Simulation summary

[r2SCAN+rVV10] clean Si(100)-p(2×2) with buckled dimers, surface Si atom (bonded to 3 Si, and to Zr of the adsorbate; 0.1 Å below the adsorbate-free surface's top heavy atom; one of 2 alike) beside intact adsorbed Zr(NEtMe)4, adsorbed at an areal density of 0.42/nm² (remark: partly dissociated, with a bond stretched by over 18%): shortest Si–Si bond length = 2.36 angstrom, longest Si–Si bond length = 2.39 angstrom, length of the Si-Zr bond to the adsorbed species = 3.21 angstrom